When Mg5HgS4Se2 [P3m1, #156] ((11-20)-plane biaxial strain: -4.5%, cell clamped out of plane) is calculated with hybrid DFT (HSE06), the calculated minimum vertical band gap is 2.406 eV, the median optical transition energy E_med is 7.829 eV, the strain energy per atom is 40.65 meV per atom and the average in-plane stress (tensile positive) is -6.338 GPa. When ScSiS3 [R-3] is calculated with HSE06+D3, the calculated minimum vertical band gap is 2.188 eV.